DFT results

formula & case & theory & remark & result \\
\hline
O vacancy near the Si$_4$O$_5$N$_2$-on-Si(001) interface after Cl addition to the defect & d$_{int}$ = 0.3 Å (in a-Si$_4$O$_5$N$_2$, from interface #1) & r²SCAN & one site in one model; its depth differs with its charge; the same calculation in HSE06 missed its lab check & transition level above valence band of Si (+1/0) 0.12 eV \\
Si vacancy with 3 extra H atoms near the SiO$_2$/Si(001) interface in model 2 & 2.7 Å from interface 1 on the Si side & HISS & one site in one model; one charge is only metastable; includes a wider rearrangement of the stack; the same calculation in HSE06 missed its lab check & transition level above valence band of Si (0/-1) 1.51 eV \\
Si vacancy defect near the (001) Si/Si$_3$N$_4$ interface & 1.2 Å from interface 1 on the Si side & HISS & one site in one model; includes a wider rearrangement of the stack; the carrier is trapped on other atoms nearby; the same calculation in HSE06 missed its lab check & transition level above valence band of Si (-1/-2) 1.36 eV \\
H interstitial close to the Si(001)/Si$_2$N$_2$O interface & host a-Si$_2$N$_2$O, depth from interface 2: 0.4 Å, bonded neighbors: 1 N at q = +1, 1 N at q = -1 & HSE & one site in one model; a metastable level; the H stays a proton, with its electrons on the stack's own atoms; this method missed its lab check & transition level above valence band of Si (0/-1) 0.90 eV; transition level below conduction band of Si (0/-1) 0.22 eV; transition level above valence band of amorphous Si2N2O (0/-1) 2.67 eV; transition level below conduction band of amorphous Si2N2O (0/-1) 2.34 eV \\